[DFT-PBEsol] Zn4Ni2PtPd (Pmmm), superlattice period 2 + 2: calculated band gap = 0.0 eV
[DFT (LDA)] AgYF4 (R-3m): mean electron effective mass = 0.55 electron masses
[PBE+D3(BJ)] InS, two-dimensional crystal, bilayer, one layer rotated by 180°, S directly above In: ionization potential = 6.1 eV
[rev-vdW-DF2] WO2, two-dimensional crystal, bilayer, one layer rotated by 180°, O directly above W: electron affinity = 5.3 eV
[DFT-r2SCAN] PbCl2, two-dimensional crystal, parallel-stacked bilayer with Cl directly above non-interfacial Cl: electron affinity = 4.2 eV
[DFT-PBEsol] InB2P2As (I-4m2): volume = 16 Å³ per atom
[DFT-r2SCAN] HfZrS2Se2 (Pm) (remark: doubtful: it includes the strain energy of another functional's geometry): formation energy = -1.7 eV per atom
[DFT (LDA)] PtNiCo2Si4 (Pmm2), superlattice period 1 + 1 (remark: doubtful): density of states within about 0.4 eV of the Fermi level = 0.448 states/eV per atom